First-principles data

crystal; symmetry; case; functional; remark; result
Sn2Si3C4Ge; R3m; (11-20) slab, 5.1 Å film; DFT-PBEsol; -; density of states N(E) averaged over approximately E_F ± 0.2 eV 0.324 states/eV per atom
rock-salt germanium carbide; Fm-3m; (001) slab, 15.2 Å film; WC; -; density of states N(E) averaged over approximately E_F ± 0.2 eV 0.399 states/eV per atom
InGaPSb; P3m1; -; PBE+D3(BJ); -; "density of states N(E) averaged over approximately E_F ± 0.2 eV 0.156 states/eV per atom; mean Fermi velocity ⟨v_F⟩ 3.461 10⁵ m/s"
fcc aluminium; -; (001) slab, 6.0 Å film; DFT-PBEsol; doubtful; density of states N(E) averaged over approximately E_F ± 0.2 eV 0.377 states/eV per atom
Ti3MoSi2C6; C2; (100) slab, 14.5 Å film; r²SCAN+D3(BJ)-ATM; -; density of states N(E) averaged over approximately E_F ± 0.2 eV 0.293 states/eV per atom
MoReS4; Pm; 2D sheet, 1 layer; rev-vdW-DF2; -; density of states N(E) averaged over approximately E_F ± 0.2 eV 0.518 states/eV per atom
FeSi-type chromium monosilicide; -; (001) slab, 11.4 Å film; PBE+rVV10L; doubtful; density of states N(E) averaged over approximately E_F ± 0.2 eV 1.028 states/eV per atom
rutile vanadium(IV) oxide; -; -; DFT-PBE; -; density of states N(E) averaged over approximately E_F ± 0.2 eV 0.790 states/eV per atom
SiSn; R-3m; (10-11) surface, 14.3 Å film, hydrogen-capped; DFT-PBE; doubtful; density of states N(E) averaged over approximately E_F ± 0.2 eV 0.046 states/eV per atom
RhSn; P213; (001) surface, 7.7 Å film; DFT-PBEsol; -; density of states N(E) averaged over approximately E_F ± 0.2 eV 0.607 states/eV per atom
WMoC; P3m1; (11-20) surface, 4.6 Å film; DFT-PBEsol; -; density of states N(E) averaged over approximately E_F ± 0.2 eV 0.909 states/eV per atom
Ti2VN3; I4/mmm; -; r²SCAN+rVV10; -; density of states N(E) averaged over approximately E_F ± 0.2 eV 0.522 states/eV per atom
HfTa2C3; Immm; -; DFT-PBEsol; -; density of states N(E) averaged over approximately E_F ± 0.2 eV 0.283 states/eV per atom
zirconium(IV) telluride; P-3m1; 2D sheet, 3 layers; DFT-PBE; -; density of states N(E) averaged over approximately E_F ± 0.2 eV 0.318 states/eV per atom
RhCo; R-3m; -; DFT-PBEsol; -; "density of states N(E) averaged over approximately E_F ± 0.2 eV 1.509 states/eV per atom; mean Fermi velocity ⟨v_F⟩ 3.426 10⁵ m/s; spin polarization ratio near the Fermi energy -29.49 %; largest atomic spin magnetic moment 1.872 μ_B"
Sn2SiGe3; Imm2; -; DFT-r2SCAN; doubtful; density of states N(E) averaged over approximately E_F ± 0.2 eV 0.022 states/eV per atom
AgAl; R-3m; (11-20) slab, 10.2 Å film; DFT-PBEsol; -; density of states N(E) averaged over approximately E_F ± 0.2 eV 0.384 states/eV per atom
CaBi2; -; (001)-cut slab, about 9 Å thick, with Ba for the outermost Ca; LDA (VWN); doubtful; density of states N(E) averaged over approximately E_F ± 0.2 eV 0.448 states/eV per atom
Ta3CN2; Amm2; -; DFT (LDA); -; density of states N(E) averaged over approximately E_F ± 0.2 eV 0.220 states/eV per atom
HfSeTe; P3m1; sheet, 3 layers; DFT (LDA); -; density of states N(E) averaged over approximately E_F ± 0.2 eV 0.248 states/eV per atom
WGe2; I4/mmm; -; optB86b-vdW; -; "density of states N(E) averaged over approximately E_F ± 0.2 eV 0.292 states/eV per atom; mean Fermi velocity ⟨v_F⟩ 4.525 10⁵ m/s"
barium monosilicide; -; (100)-cut slab, about 7 Å thick, with Ca for the outermost Ba; r²SCAN+D4; -; density of states N(E) averaged over approximately E_F ± 0.2 eV 0.635 states/eV per atom
body-centered cubic gold; -; (001) slab, 5.0 Å film; PW91; -; density of states N(E) averaged over approximately E_F ± 0.2 eV 0.276 states/eV per atom
ThGaSi; I-4m2; (100) surface, 6.2 Å film; DFT-PBEsol; -; density of states N(E) averaged over approximately E_F ± 0.2 eV 0.635 states/eV per atom